r²SCAN predicts that Y substituting for Hf in HfZrZn4 (space group F-43m) (1 in 4) has a substitutional energy of -0.09 eV.
r2SCAN+SOC predicts that a Hg-on-Zn substitution (Hg_Zn) (site 2 of 3) in Ge1 In3 Sr2 Zn4 (space group C222, no. 21) (1 of 12 replaced) has a substitutional energy of -0.17 eV.
r²SCAN gives a Hg-on-Al substitution (Hg_Al) in Al1 Ga3 N2 P2 (space group Amm2, no. 38) (1 of 4 replaced) (remark: doubtful) a substitutional energy of 3.26 eV.
OFR2 predicts that a Pb-on-Al substitution (Pb_Al) in Ag1 Al1 Cu1 Sc1 (space group F4̄3m, no. 216) (1 of 8 replaced) (remark: doubtful: it includes the strain energy of another functional's geometry) has a substitutional energy of 0.70 eV.